r²SCAN gives tetragonal ZrPd5In4 (space group P4/mmm) a reflectance at 450 nm of 43 %, a reflectance at 550 nm of 50 %, a reflectance at 633 nm of 60 % and a reflectance at 650 nm of 61 %.
r²SCAN gives orthorhombic ScTiSi2 (space group Amm2) a reflectance at 450 nm of 44 %, a reflectance at 550 nm of 47 %, a reflectance at 633 nm of 46 % and a reflectance at 650 nm of 46 %.
r²SCAN gives MgRuP (space group P-62m) a reflectance at 450 nm of 38 %, a reflectance at 550 nm of 49 %, a reflectance at 633 nm of 43 % and a reflectance at 650 nm of 43 %.
r²SCAN predicts that trigonal Zr4Ga2CN (space group P-3m1) has a reflectance at 450 nm of 51 %, a reflectance at 550 nm of 52 %, a reflectance at 633 nm of 53 % and a reflectance at 650 nm of 53 %.
r²SCAN gives TiV6Mn2 (space group C2/m) a reflectance at 450 nm of 57 %, a reflectance at 550 nm of 61 %, a reflectance at 633 nm of 60 % and a reflectance at 650 nm of 60 %.
r²SCAN predicts that cubic Hf2MnFe (space group Fm-3m) has a reflectance at 450 nm of 44 %, a reflectance at 550 nm of 37 %, a reflectance at 633 nm of 38 % and a reflectance at 650 nm of 41 %.
r²SCAN predicts that hexagonal Ba2Sr3Al5Sn (space group P-6m2) has a reflectance at 450 nm of 46 %, a reflectance at 550 nm of 53 %, a reflectance at 633 nm of 53 % and a reflectance at 650 nm of 52 %.
r²SCAN predicts that hexagonal Nb (space group P6_3/mmc) has a reflectance at 450 nm of 61 %, a reflectance at 550 nm of 65 %, a reflectance at 633 nm of 64 % and a reflectance at 650 nm of 64 %.
r²SCAN gives tetragonal Ag6Al (space group I4/mmm) a reflectance at 450 nm of 70 %, a reflectance at 550 nm of 72 %, a reflectance at 633 nm of 74 % and a reflectance at 650 nm of 81 %.
r2SCAN+rVV10 gives rhombohedral Y8NTe4Se3 (space group R-3m) a reflectance at 450 nm of 23 %, a reflectance at 550 nm of 33 %, a reflectance at 633 nm of 40 % and a reflectance at 650 nm of 43 %.
r²SCAN predicts that rhombohedral Y6TeS12 (space group R-3) has a reflectance at 450 nm of 25 %, a reflectance at 550 nm of 19 %, a reflectance at 633 nm of 18 % and a reflectance at 650 nm of 19 %.
r²SCAN predicts that tetragonal Sc2MgSi2 (space group P4/mbm) has a reflectance at 450 nm of 47 %, a reflectance at 550 nm of 51 %, a reflectance at 633 nm of 52 % and a reflectance at 650 nm of 52 %.
r2SCAN+rVV10 gives orthorhombic Ba4BiBr3 (space group Cmmm) a reflectance at 450 nm of 18 %, a reflectance at 550 nm of 17 %, a reflectance at 633 nm of 11 % and a reflectance at 650 nm of 11 %.
r2SCAN+rVV10 gives cubic CmAs (space group Fm-3m) a reflectance at 450 nm of 34 %, a reflectance at 550 nm of 36 %, a reflectance at 633 nm of 36 % and a reflectance at 650 nm of 36 %.
r²SCAN gives tetragonal Ta3Cr2Ru (space group P4/mmm) a reflectance at 450 nm of 56 %, a reflectance at 550 nm of 57 %, a reflectance at 633 nm of 56 % and a reflectance at 650 nm of 56 %.
r²SCAN predicts that tetragonal TaRh4Zn3 (space group P4/mmm) has a reflectance at 450 nm of 53 %, a reflectance at 550 nm of 54 %, a reflectance at 633 nm of 51 % and a reflectance at 650 nm of 51 %.
r²SCAN gives cubic MgTaRuRh (space group F-43m) a reflectance at 450 nm of 51 %, a reflectance at 550 nm of 46 %, a reflectance at 633 nm of 52 % and a reflectance at 650 nm of 53 %.
r²SCAN predicts that hexagonal Re3Pd (space group P6_3/mmc) has a reflectance at 450 nm of 60 %, a reflectance at 550 nm of 61 %, a reflectance at 633 nm of 58 % and a reflectance at 650 nm of 58 %.
r²SCAN predicts that cubic Ba2TmReO6 (space group Fm-3m) has a reflectance at 450 nm of 15 %, a reflectance at 550 nm of 13 %, a reflectance at 633 nm of 11 % and a reflectance at 650 nm of 11 %.
r²SCAN predicts that Ni4Cu2Zn3 (space group C2/m) has a reflectance at 450 nm of 51 %, a reflectance at 550 nm of 54 %, a reflectance at 633 nm of 60 % and a reflectance at 650 nm of 61 %.
r²SCAN gives orthorhombic Ca3GaAlSn2 (space group Imm2) a reflectance at 450 nm of 48 %, a reflectance at 550 nm of 47 %, a reflectance at 633 nm of 46 % and a reflectance at 650 nm of 45 %.
r²SCAN predicts that tetragonal Ni6GeAs (space group P4/mmm) has a reflectance at 450 nm of 56 %, a reflectance at 550 nm of 66 %, a reflectance at 633 nm of 70 % and a reflectance at 650 nm of 71 %.
r²SCAN predicts that tetragonal Ba2Pd3CuGa4 (space group P-4m2) has a reflectance at 450 nm of 55 %, a reflectance at 550 nm of 71 %, a reflectance at 633 nm of 67 % and a reflectance at 650 nm of 67 %.
r²SCAN gives HfZr3Si4 (space group Pm) a reflectance at 450 nm of 44 %, a reflectance at 550 nm of 48 %, a reflectance at 633 nm of 52 % and a reflectance at 650 nm of 53 %.
r²SCAN predicts that orthorhombic DyPd2Si (space group Pnma) has a reflectance at 450 nm of 46 %, a reflectance at 550 nm of 53 %, a reflectance at 633 nm of 54 % and a reflectance at 650 nm of 53 %.
r²SCAN predicts that cubic Nb6SbTe (space group Pm-3) has a reflectance at 450 nm of 57 %, a reflectance at 550 nm of 61 %, a reflectance at 633 nm of 60 % and a reflectance at 650 nm of 59 %.
r²SCAN gives cubic ScMgPtGa (space group F-43m) a reflectance at 450 nm of 35 %, a reflectance at 550 nm of 41 %, a reflectance at 633 nm of 52 % and a reflectance at 650 nm of 55 %.
r²SCAN predicts that tetragonal Zr3Cu4Sn4 (space group I-42m) has a reflectance at 450 nm of 45 %, a reflectance at 550 nm of 46 %, a reflectance at 633 nm of 51 % and a reflectance at 650 nm of 52 %.
r2SCAN+rVV10 gives tetragonal Ba2SnBi4 (space group I4/mmm) a reflectance at 450 nm of 58 %, a reflectance at 550 nm of 72 %, a reflectance at 633 nm of 74 % and a reflectance at 650 nm of 74 %.
r²SCAN predicts that orthorhombic LaZn2Ga4 (space group Cmmm) has a reflectance at 450 nm of 68 %, a reflectance at 550 nm of 69 %, a reflectance at 633 nm of 73 % and a reflectance at 650 nm of 74 %.
r2SCAN+rVV10 gives monoclinic La6SiSe2S3 (space group C2/m) a reflectance at 450 nm of 22 %, a reflectance at 550 nm of 24 %, a reflectance at 633 nm of 30 % and a reflectance at 650 nm of 31 %.
r2SCAN+U predicts that AlCrAsO6 (space group P-31c) has a reflectance at 450 nm of 11 %, a reflectance at 550 nm of 8 %, a reflectance at 633 nm of 9 % and a reflectance at 650 nm of 10 %.